Computed values

## KMnCl₃ (potassium manganese trichloride) (P4/mbm, tetragonal), (100) facet, 10.3 Å slab
HSE03 results
remark: not the ground state
electron affinity: 2.8 eV

## VSnS4 (P21/c)
HSE06 results
remark: doubtful: it includes the strain energy of another functional's geometry
formation energy: -0.5 eV per atom

## CuHgF₅ (C2/m, monoclinic)
SCAN0 results
computed gap between filled and empty levels: 3.520 eV
largest spin moment on one atom: 1.316 μB

## Fe₄Pt₂Pd₂Ni (100) surface (C2/m, monoclinic), 21.5 Å slab
r²SCAN results
surface energy: 2.0 J/m²

## ilmenite-type nickel titanium oxide, Pb_Ni, 1/8 substitution
r²SCAN results
remark: not the ground state
net spin moment of the cell: 14 μB
largest spin moment on one atom: 1.669 μB

## Sc₆O₅ (C2/m, monoclinic)
OFR2 results
formation energy: -2.7 eV per atom

## thortveitite-type scandium pyrosilicate, Pd_Sc, 1/8 substitution
r²SCAN+rVV10 results
computed widest gap near the Fermi level: 2.457 eV
computed gap between filled and empty levels: 1.011 eV

## Sr3Au2Ga4 (C2/m), (110) surface, 8.3 Å film
r²SCAN+SOC results
remark: doubtful: it includes the strain energy of another functional's geometry
surface energy: 0.9 J/m²